First-principles data

monoclinic CaP4 (space group P21/c) by HSE06 -> mean distance from the Ca site to its 6 nearest neighbours 2.974 Å